crystal & case & method & remark & result \\
\hline
Pca2_1 Hf0.5Zr0.5O2 (111) slab in vacuum (5 cation layers) & polar along c, Hf and Zr ordered in alternate layers, after adsorption of 6 H2O on each face of the 45 Å² cell & LDA on r²SCAN+rVV10 geometries & the same calculation in r2SCAN+rVV10 missed its lab check; includes the effect of the field from its faces' net charge & average adsorption energy E_ads per H2O molecule, referenced to the clean slab (negative if favourable) -1.358 eV \\
a free-standing (001) film of 6 cation layers cut from polar orthorhombic (Pca21) ZrO2 & polar axis c, with 2 × (F⁻ added on the positive face and O replaced by F on the negative face) per 27 Å² cell, faces named by its polarization as cut & LDA on r²SCAN+rVV10 geometries & not checked against measurements; the film left that phase as it relaxed, and what it became depends on the search; rough, as the bare film leaves this phase & per-pair energy of placing charges on the bare film's surfaces by reaction with HF and elimination of H2O (negative means energetically favourable) -3.419 eV \\
Pca2_1 HfO2 (101) slab in vacuum (8 cation layers) & polar axis along c, 3 H2O adsorbed on each surface per 36 Å² cell & r²SCAN on r²SCAN+rVV10 geometries & the same calculation in r2SCAN+rVV10 missed its lab check; includes the effect of the field from its faces' net charge; it may have no barrier to the lower form; only metastable & average adsorption energy E_ads per H2O molecule, referenced to the clean slab (negative if favourable) -1.473 eV \\
wurtzite GaN (0001) slab model (space group P63mc, 2 cation layers, no substrate) & (2×2) surface cell of 35 Å², F⁻ added to the positive face and H⁺ to the negative face, 3 of each & r²SCAN on r²SCAN+rVV10 geometries & not checked against measurements; rough, as the bare film leaves this phase & formation energy per pair of surface charges from the clean film and HF (negative when energetically favoured) -1.896 eV \\
a free-standing (0001) film of 4 cation layers cut from wurtzite (P63mc) ZnO & 2×2 cell, with 2 × (OH⁻ added on the positive face and H⁺ added on the negative face) per 36 Å² cell & LDA on r²SCAN+rVV10 geometries & not checked against measurements; rough, as the bare film leaves this phase & formation energy per pair of surface charges from the clean film and H2O (negative when energetically favoured) -1.431 eV \\